First-principles data

Y2Rh3CuGe4 (No. 115); r2SCAN; abs. cross section per particle volume (small sphere in water, 400–700 nm): 25 μm²/μm³; abs. cross section per particle volume (small sphere in water, 700–1350 nm): 5.6 μm²/μm³
Rb4BiPu3O12 (No. 139); r2SCAN; electron density-of-states effective mass: 1.1 m₀; effective density of states in the conduction band at room temperature: 3e+19 per cm³; ΔE to next CB (same spin): 0.00 eV; opposite-spin CB edge relative to the overall CB minimum: 0.23 eV; hole effective mass m_p*: 4.0 m₀; m_h* (DOS): 5.3 m₀
Zr4CoPt (No. 124); r2SCAN; Co spin moment magnitude (with SOC): 0.43 Bohr magnetons
MgFeGe2O6 (No. 15); HSE06; computed energy band gap: 1.8 eV
Sc2Ti4Zn3N3 (No. 15); r2SCAN; mean Sc Bader volume: 11.2 Å³; mean Ti Bader volume: 10.2 Å³; mean Zn Bader volume: 21.2 Å³; mean N Bader volume: 12.1 Å³
PdSe (P42/mbc); r2SCAN; energy separation between the two highest valence bands: 0.00 eV
PdC10N2H10Cl4 (No. 12); r2SCAN+rVV10; n(C 2p) per atom summed over filled states: 2.6; barycentre of the filled part of the C 2p band referenced to the valence band edge E_v: -5.82 eV; n(Cl 3p) per atom summed over filled states: 5.5; barycentre of the filled part of the Cl 3p band referenced to the valence band edge E_v: -2.06 eV
RaCr(PO4)2 (No. 12); HSE06; computed minimum direct band gap: 1.90 eV; bandgap calculated with spin–orbit coupling (SOC): 1.80 eV